{"formula": "Ce₃CI₅", "sg": "P-1", "xc": "r²SCAN+U", "heat of formation [eV per atom]": -1.52}
{"formula": "Sc₂CuIn₃", "sg": "Pmm2", "xc": "r2SCAN", "heat of formation [eV per atom]": -0.38}
{"formula": "alpha-sodium disilicate", "xc": "r2SCAN", "heat of formation [eV per atom]": -2.72, "experiment": "formation enthalpy -589.22 kcal/mol (α, 298 K, form stable above 951 K)"}
{"formula": "Cs₆ZnF₈", "sg": "R-3", "xc": "r2SCAN", "heat of formation [eV per atom]": -2.79}
{"formula": "CsPbScTe₃", "sg": "P2₁/m", "xc": "r²SCAN+rVV10", "heat of formation [eV per atom]": -1.10}
{"formula": "Ba₄PaPu₃O₁₂", "sg": "C2/m", "xc": "r2SCAN", "heat of formation [eV per atom]": -3.41}
{"formula": "Li₂SrZn₂Ge₂", "sg": "R-3m", "xc": "r2SCAN", "heat of formation [eV per atom]": -0.51}
{"formula": "FrTl5I6", "sg": "C2/m", "xc": "r²SCAN+rVV10", "heat of formation [eV per atom]": -0.85}
{"formula": "NiCu₁₄Au", "sg": "Amm2", "xc": "r2SCAN", "heat of formation [eV per atom]": 0.02}
{"formula": "C₁₄H₉Cu₂N₅S₂", "sg": "P2₁", "xc": "r²SCAN+rVV10", "heat of formation [eV per atom]": 0.03}
{"formula": "Na₄GeO₃", "sg": "Cc", "xc": "r2SCAN", "heat of formation [eV per atom]": -1.58}
{"formula": "Rb2BaNpO5", "sg": "Immm", "xc": "r2SCAN", "heat of formation [eV per atom]": -2.73}
{"formula": "KNbSiO₅", "sg": "C2/c", "xc": "r2SCAN", "heat of formation [eV per atom]": -2.83}
{"formula": "BaAu2Al", "sg": "P63/mmc", "xc": "r2SCAN", "heat of formation [eV per atom]": -0.68}
{"formula": "Ca₂NiRh", "sg": "R3m", "xc": "r²SCAN+rVV10", "heat of formation [eV per atom]": -0.20}
{"formula": "LiLuSn", "sg": "P63mc", "xc": "r2SCAN", "heat of formation [eV per atom]": -0.67}
{"formula": "VHTe₂", "sg": "R3m", "xc": "r²SCAN+rVV10", "heat of formation [eV per atom]": -0.31}
{"formula": "Eu₂RuRh₄B₄", "sg": "Fmmm", "xc": "r2SCAN", "heat of formation [eV per atom]": -0.65}
{"formula": "YCm₅N₆", "sg": "C2/m", "xc": "r2SCAN", "heat of formation [eV per atom]": -1.63}
{"formula": "Na2NiIO6", "sg": "C2/m", "xc": "r2SCAN", "heat of formation [eV per atom]": -0.95}
{"formula": "La₄GeS₂", "sg": "Cmcm", "xc": "r²SCAN+rVV10", "heat of formation [eV per atom]": -1.69}
{"formula": "BaGaPO", "sg": "P3m1", "xc": "r2SCAN", "heat of formation [eV per atom]": -1.71}
{"formula": "Mo2Co3Ir3", "sg": "Amm2", "xc": "r2SCAN", "heat of formation [eV per atom]": -0.14}
{"formula": "VFe₂Co", "sg": "Fm-3m", "xc": "r2SCAN", "heat of formation [eV per atom]": -0.13}
{"formula": "Ba₆RhAu₂Zn", "sg": "R3", "xc": "r2SCAN", "heat of formation [eV per atom]": -0.40}
{"formula": "LaAu₂Zn₂", "sg": "I4/mmm", "xc": "r2SCAN", "heat of formation [eV per atom]": -0.62}
{"formula": "AuAlTe2", "sg": "P1", "xc": "r²SCAN+rVV10", "heat of formation [eV per atom]": -0.29}
{"formula": "CsGa3(SeO3)2F6", "sg": "P63mc", "xc": "r2SCAN", "heat of formation [eV per atom]": -2.13}
{"formula": "Pa₂Ir₆B", "sg": "Fm-3m", "xc": "r2SCAN", "heat of formation [eV per atom]": -0.85}
{"formula": "KTl₃(CO₃)₄", "sg": "R32", "xc": "r2SCAN", "heat of formation [eV per atom]": -1.25}
{"formula": "Pt₃ScO₆", "sg": "Cmmm", "xc": "r2SCAN", "heat of formation [eV per atom]": -1.33}
{"formula": "TiMo3Ga2C2", "sg": "P3m1", "xc": "r2SCAN", "heat of formation [eV per atom]": -0.35}